First-principles data

Compound; Space group; Case; Functional; Remark; Result
Li_i in amorphous Nb2O5; -; charge state +1, EF at midgap, averaged over the lowest-energy site of each cell; HSE06 on r²SCAN geometries; "not checked against measurements; a learned potential made the glass"; solution energy (against a free Li atom) -5.39 eV
TiN; Fm-3m, No. 225; hydrogen trapped by the titanium vacancy, H adjacent to 1 N, relative to the defect-free crystal and gas-phase H2, pure Ti as reservoir for the removed Ti; r2SCAN meta-GGA; not checked against measurements; "solution energy (without zero-point energy) 3.65 eV; solution energy (with zero-point energy) 3.80 eV"
densified SiO2 glass; -; one CH4 molecule, most favorable site in one cell, center to nearest glass atom 2.45 Å before insertion, shortest contact after insertion 2.18 Å for H–O; rev-vdW-DF2 on r²SCAN+rVV10 geometries; "not checked against measurements; the glass is a bond-switching model"; solution energy (from the free gas, negative if bound) 0.55 eV
an extra Cu atom in amorphous La2Si2O7; -; charge +1, Fermi level at mid-gap, mean over cells' lowest sites; PBEsol on r²SCAN geometries; "not checked against measurements; a learned potential made the glass; the glass settled further in some cells"; "solution energy (against bulk Cu) 0.84 eV; solution energy (against a free Cu atom) -3.24 eV"
Ti2CN; I41/amd, No. 141; hydrogen trapped by the titanium vacancy, H adjacent to 1 C, relative to the defect-free crystal and gas-phase H2, pure Ti as reservoir for the removed Ti; PBEsol on rescaled r²SCAN geometries; not checked against measurements; "solution energy (without zero-point energy) 5.54 eV; solution energy (with zero-point energy from r2SCAN) 5.65 eV"
fluorosilicate glass (SiOF) with 7% F (modelled as Si36F8O68); -; one He atom, at one cell's lowest site, centred 2.91 Å from the nearest atom of the undisturbed glass, closest contact He to O 2.92 Å; rev-vdW-DF2 on r²SCAN+rVV10 geometries; "not checked against measurements; the glass is a bond-switching model"; solution energy (from the free gas, negative if bound) -0.05 eV
Ge_i in amorphous Al2O3; -; charge state +1, EF at midgap, averaged over the lowest-energy site of each cell; r²SCAN+rVV10 on r²SCAN geometries; "not checked against measurements; a learned potential made the glass"; "solution energy (against bulk Ge) 2.25 eV; solution energy (against a free Ge atom) -1.81 eV"
organosilicate glass (SiCOH) with one methyl group to each Si (modelled as Si22C22O33H66); -; one HCl molecule, at one cell's lowest site, centred 2.51 Å from the nearest atom of the undisturbed glass, closest contact H to O 1.82 Å; rev-vdW-DF2 on r²SCAN+rVV10 geometries; "not checked against measurements; the glass is a bond-switching model"; solution energy (from the free gas, negative if bound) -0.39 eV
CuAl2; I4/mcm, No. 140; substitutional gallium on the copper site (Ga_Cu), Δμi ≤ 0 and vacancy E_f ≥ 0 as the only bounds on the rich limits, no limits from other compounds; optB86b-vdW on r²SCAN geometries; not checked against measurements; "solution energy (Cu-rich, Ga from bulk Ga) 0.67 eV; solution energy (Al-rich, Ga from bulk Ga) 0.19 eV"
W_i in amorphous TiN; -; seeded in the largest open-volume sites and relaxed, site-averaged; RPBE on r²SCAN geometries; "not checked against measurements; a learned potential made the glass; the glass settled further at some sites"; solution energy (against bulk W) 1.56 eV
Ti; P63/mmc, No. 194; C bound to a monovacancy, relative to the vacancy-free host, C adjacent to 6 Ti, CH4 as C source and H2 as by-product; r²SCAN+rVV10 on rescaled r²SCAN geometries; "not checked against measurements; a site further from the vacancy may bind it more"; "solution energy (without zero-point energy) 1.73 eV; solution energy (with zero-point energy from r2SCAN) 1.17 eV"
Ta4N3; I4/mmm, No. 139; substitutional copper on the nitrogen site (Cu_N), ordered alloy, lowest-energy inequivalent site; RPBE on r²SCAN geometries; not checked against measurements; solution energy (against bulk Cu and N2) 4.96 eV
NiAl; Pm-3m; N trapped at a vacancy of Ni, N next to 1 Ni and 4 Al, including the vacancy's formation, N taken from NH3 with release of H2, removed Ni referred to the pure element; r2SCAN meta-GGA; not checked against measurements; "solution energy (without zero-point energy) 2.58 eV; solution energy (with zero-point energy) 2.15 eV"
TiSi2; Cmcm, No. 63; oxygen trapped by the silicon vacancy, energetically most favorable Si site, O adjacent to 1 Si and 2 Ti, including the cost of creating the vacancy, H2O as O source with H2 as by-product, elemental Si reference; RPBE on rescaled r²SCAN geometries; not checked against measurements; "solution energy (without zero-point energy) 1.63 eV; solution energy (with zero-point energy from r2SCAN) 1.41 eV"
Ta2N; P-31m, No. 162; substitutional aluminum on the nitrogen site (Al_N), energetically preferred site among the inequivalent ones; PBEsol on r²SCAN geometries; not checked against measurements; solution energy (against bulk Al and N2) 7.55 eV
Ta2AlC; P63/mmc, No. 194; interstitial hydrogen atom (H_i), preferred site, H chemical potential from H2(g); r²SCAN+rVV10 on rescaled r²SCAN geometries; not checked against measurements; "solution energy (without zero-point energy) 0.34 eV; solution energy (with zero-point energy from r2SCAN) 0.36 eV"
Cu; Fm-3m, No. 225; interstitial sulfur atom (S_i), S absorbed from S2 gas into its preferred site, coordinated to 6 Cu; RPBE on rescaled r²SCAN geometries; not checked against measurements; "solution energy (without zero-point energy) 2.02 eV; solution energy (with zero-point energy from r2SCAN) 2.06 eV"
Mo; Im-3m, No. 229; H bound to a monovacancy, H coordination: 5 Mo, incl. E_f(vacancy), H source: H2 gas; PBEsol on rescaled r²SCAN geometries; not checked against measurements; "solution energy (without zero-point energy) 2.39 eV; solution energy (with zero-point energy from r2SCAN) 2.39 eV"
WSi2; I4/mmm, No. 139; substitutional tantalum on the silicon site (Ta_Si); r2SCAN meta-GGA; "not checked against measurements; may not be converged with the cell's size"; solution energy (against bulk Ta and bulk Si) 2.58 eV
amorphous HfO2; -; one Ar atom, at one cell's lowest site, centred 2.24 Å from the nearest atom of the undisturbed glass, closest contact Ar to O 2.58 Å; r²SCAN on r²SCAN+rVV10 geometries; "not checked against measurements; a learned potential made the glass"; solution energy (from the free gas, negative if bound) 1.77 eV
Nb_i in amorphous WN; -; seeded in the largest open-volume sites and relaxed, site-averaged; PBEsol on r²SCAN geometries; "not checked against measurements; a learned potential made the glass"; solution energy (against bulk Nb) -1.33 eV
Rh_i in amorphous Al2O3; -; charge state -1, EF at midgap, averaged over the lowest-energy site of each cell; DD-PBE0 on r²SCAN geometries; "not checked against measurements; a learned potential made the glass"; solution energy (against a free Rh atom) 0.07 eV
Rh_i in amorphous Ni50Ta50; -; seeded in the largest open-volume sites and relaxed, site-averaged; PBEsol on r²SCAN geometries; "not checked against measurements; a learned potential made the glass"; solution energy (against bulk Rh) -0.49 eV
an extra Ru atom in amorphous Zr2Al2O7; -; charge +2, Fermi level at mid-gap, mean over cells' lowest sites; r2SCAN meta-GGA; "not checked against measurements; a learned potential made the glass; the glass settled further in some cells"; "solution energy (against bulk Ru) 2.57 eV; solution energy (against a free Ru atom) -3.71 eV"